Simulation summary

* cubic scandium sesquioxide, Hᵢ center, total spin moment of 1 μB in the 0 charge state and 0 μB in the -1 charge state: HSE (remark: one charge is never the lowest (negative U); such energies were too low in their lab check) vertical luminescence energy for conduction-band electron capture, initial defect charge 0 1.89 eV, vertical optical ionization energy, electron to the conduction band, initial charge state -1 4.97 eV, classical (Franck-Condon) emission energy for radiative hole capture at charge -1 0.74 eV, vertical optical ionization energy, hole to the valence band, initial charge state 0 3.81 eV
* hydroxyl-terminated α-Al₂O₃(0001) (15.3 μ-OH/nm²), band of the O-H stretch of weakly hydrogen-bonded OH bonded to two Al (the highest in wavenumber of 3 such; 2 modes per cell) at the reacting site after the step Ru(dmbd)(CO)3 → Ru(dmbd)(CO)2* + CO (dmbd = 2,3-dimethylbutadiene), cell area 1.4 nm²: GGA-PBEsol (remark: such values missed their lab check in r2SCAN+rVV10; the product may have lower forms) intensity-weighted mean harmonic frequency 3733 cm⁻¹
* hexagonal tantalum(III) nitride (space group P-6m2), (10-11) facet, WC-type, slab thickness 17.2 Å, 1×1 supercell, relaxed, cut between layers 1.59 Å apart, Ta outermost on one face and N on the other, top-layer N on the N-terminated side: r²SCAN (remark: r2SCAN probably overstates the clean faces' magnetism) vertical shift from the bulk lattice site (positive towards the vacuum) -0.08 Å, lateral displacement relative to the bulk-terminated position 0.14 Å, net Bader charge -1.55 e, shortest N-Ta interatomic distance 2.072 Å, atomic moment μat 0.00 μB
* cubic carbon (space group Fd-3m), Y(C) center, charge +2, spin 3/2, about C3v symmetry, nucleus: C with 4 C at 1.52 to 1.55 Å, 2.21 Å from the atom with the most spin, mean of 3 alike: DD-PBE0 on HSE06 geometries (remark: the ground state is unsure) ¹³C isotropic hyperfine parameter a_iso 8.52 MHz, b(¹³C) (where A∥ = a + 2b) 1.62 MHz, local spin population from Voronoi analysis 0.035 electrons
* ferroelectric orthorhombic hafnium(IV) oxide, C(O) center, 4-coordinate O site, mean O–Hf bond length 2.18 Å, spin-only moments 0 μB (charge +2) and 1 μB (charge +1), charge +2 in a higher-lying local minimum: r2SCAN + one-dimensional multiphonon theory with HSE06 coupling (remark: such values missed their lab check badly, and real capture can be far faster) direct MPE hole capture cross section at 300 K (initial charge +1) 1.2e-18 cm²
* amorphous 4:1:1 indium-gallium-zinc oxide, metal with a share of the trapped electrons at interstitial H (charge -1; with two electrons trapped on metals): HSE06 on r2SCAN geometries (remark: such values missed their lab check, which had only other elements; a learned potential made the glass; some sites may ionize in a larger cell; some sites aren't minima in HSE06; most sites include a lasting rearrangement of the glass; most sites are probably less stable than at charge +1) ¹¹⁵In NMR quadrupolar coupling magnitude abs(C_Q), averaged over 46 In sites 276 MHz, smallest absolute ¹¹⁵In quadrupole coupling constant C_Q among 46 sites where the atom is In 72 MHz, unsigned quadrupolar coupling C_Q of the ¹¹⁵In nucleus, greatest value among 46 sites where the species is In 467 MHz, SD (1σ) of abs(C_Q) for ¹¹⁵In over 46 In sites 83 MHz, mean magnitude of the ¹¹⁵In quadrupolar coupling constant C_Q over the 13 sites coordinated by 3 O 323 MHz, mean magnitude of the ¹¹⁵In quadrupolar coupling constant C_Q over the 23 sites coordinated by 4 O 266 MHz
* F-modified Mo(110) (1.2 F nm⁻² added to the bare surface), recoil ejection of MoF from the surface, kick along the outward normal to the group MoF as a whole with ligands that it shared with its neighbours, which has 10 Mo-Mo and 2 F-Mo bonds to the surface and whose Mo lies 1.48 Å below the highest atom, 0.84 nm² cell at 0 K: r²SCAN pre-kick average length of its Mo-Mo surface bonds 2.87 Å, mean F-Mo bond length between it and the substrate before the kick 2.23 Å, Mo–F distance inside the group before the recoil kick 2.32 Å, group Bader charge q_Bader before recoil -0.60 e, net atomic charge from Bader analysis of the Mo atom about to be kicked 0.12 e, mean Bader charge ⟨q_Mo⟩ of its bonding partners before the recoil 0.03 e
* Ia-3 phase of In₂O₃ with chlorine incorporated at 1.04% of its oxygen sites (4.8×10²⁰ dopants per cm³), neutral dopants arranged periodically, fixed undoped r2SCAN cell, without spin-orbit interaction: r²SCAN (remark: the same calculation in HSE06 missed its lab check) calculated change in Eg with doping (host-like valence edge to host-like conduction edge) 0.006 eV
* Al(CH₃)ClI on the (001) face of Al/Cu-terminated η2-CuAl in the b < c < a setting: detailed balance with unit sticking on RPBE//rev-vdW-DF2 (remark: the same calculation in rev-vdW-DF2 missed its lab check on binding energies) log10 of the desorption rate constant in s⁻¹ at 200 °C 5.0, log10 of the desorption rate constant in s⁻¹ at 300 °C 7.2, log10 of the desorption rate constant in s⁻¹ at 400 °C 8.7
* amorphous In-Ga mixed oxide with a molar In-to-Ga ratio of 3:1, In atom (neighbours O at 2.09, 2.16, 2.20, 2.27, 2.27 and 2.27 Å; nearest metal Ga at 3.25 Å; 5.6 Å from the defect) at an O vacancy holding one H (charge 0; as H on metal; the missing O was bonded to 2 In and 1 Ga; nearest metals In at 2.0 Å, Ga at 2.2 Å, Ga at 2.9 Å, In at 3.3 Å and In at 3.6 Å): LAK on r2SCAN geometries (remark: not checked against measurements; a learned potential made the glass; it may ionize in a larger cell; the isotropic part lacks core polarization; this form is never the stable one in HSE06) a_iso(¹¹⁵In) 133 MHz, ¹¹⁵In hyperfine coupling tensor principal component (smallest in magnitude) 131 MHz, A_mid(¹¹⁵In) (hyperfine principal value of intermediate magnitude) 132 MHz, ¹¹⁵In hyperfine interaction along the principal axis of strongest coupling 136 MHz
* Mo at the Σ3 (112)[1-10] symmetric tilt grain boundary in fcc Cu, substituting for Cu, 6.39 solute atoms per nm²: LAK + Landauer transport (remark: the same calculation in r2SCAN missed its lab check on pure metals' clean boundaries; may not be converged) increase in resistance-area product over the clean boundary 0.863 fΩ m², specific resistance (resistance × area) 0.972 fΩ m², electron reflection coefficient R (mean) 52.2 %, conductance per area from the Landauer formula 0.5375 ×10¹⁵ S/m²
* Al7BN8 (space group Cm), Ir on Al's site, an ordered alloy, on the 4b site with 4 N neighbours at a mean 1.90 Å, with the pure elements as reservoirs: rev-vdW-DF2 with HSE06 band edges (remark: not checked against measurements) formation energy with the Fermi level at midgap 6.96 eV, most stable charge state with the Fermi level at midgap 0.00 e
* GaP (F-43m) with Ge on 3.12% of the P sites (7.7×10²⁰ cm⁻³), periodic array of neutral dopants, at the undoped r2SCAN lattice, no spin-orbit coupling: r²SCAN (remark: not checked against measurements) shift caused by doping in the lowest of the levels split from the top of the valence band -0.590 eV, spectral weight carried by the lowest component of the split valence band maximum 13 %, doping shift ΔEv of the second-lowest-energy component of the split VB edge 0.195 eV, spectral weight (SW) of the second lowest of the levels split from the top of the valence band 86 %
* elemental ruthenium (space group P6₃/mmc), ordered alloy with niobium at a site fraction x = 1/16 on the ruthenium sublattice, cell formula Ru₁₅Nb, SG P-6m2, charge 0, tensile axis [0001], other σij = 0: RPBE (remark: not checked against measurements; earlier instabilities weren't tested; the pure host has one before its peak) tensile σ_ideal (first true-stress peak) 35.0 GPa, engineering tensile strain at peak stress 11.2 %, relative change in theoretical tensile strength σth vs. the pure host -12.0 %
* ordered Hf₀.₅Zr₀.₅O₂ (space group Pc), Cr(Hf) center, polar orthorhombic phase, Hf and Zr in alternate (001) planes, charge -2, spin 2, about C1 symmetry, nucleus: O with 2 Zr at 1.95 to 2.05 Å and 1 Cr at 2.28 Å, 2.28 Å from the atom with the most spin: DD-PBE0 on HSE06 geometries a_iso(¹⁷O) -10.6 MHz, A_dip(¹⁷O) (A∥ = A_iso + 2A_dip) -1.18 MHz, oxygen-17 quadrupole coupling constant (QCC) 1.00 MHz, local spin population from Voronoi analysis 0.051 electrons
* zinc-blende AlAs (space group F-43m), Be on Al's site next to a vacancy of As, in its lowest form at each charge: r²SCAN (remark: not checked against measurements) minimum principal component of the elastic dipole tensor for q = 0 (positive = expansive) -13.3 eV, middle principal value of the elastic dipole tensor Pij at q = 0 (positive = expands the crystal) -13.3 eV, largest eigenvalue of the defect force-dipole tensor at charge 0 (positive when the defect expands the lattice) -3.4 eV